Calculated properties

Ca3SrBaTe5 in Cm was studied in DFT (PBEsol), where its V/N equals 34 Å³ per atom.